Calculated properties

Task: estimate the PBEsol result for iron incorporated on the molybdenum sublattice (site 2 of 3) in TiMo$_{3}$C$_{2}$Si$_{2}$ (No. 156) (16.7% Fe).
Answer: electronic density of states near the Fermi level (within about 0.4 eV) 0.512 states/eV per atom

Q: What does PBE give for MnB2 (P6/mmm) (remark: not the ground state)?
A: The a is 2.984 Å and the c-axis lattice parameter is 2.933 Å.
Experimentally, it has a = 3.009, c = 3.037 Å (hexagonal).